DFT results

Crystal  Space group  Functional  Result
LaPbAlNbO6  P42/mmc  MACE-MPA-0 (machine-learned potential)  incompressibility 189 GPa
lithium aluminum tetrabromide  P-4m2  r2SCAN+rVV10  hole effective mass (harmonic mean over directions) 0.757 m_0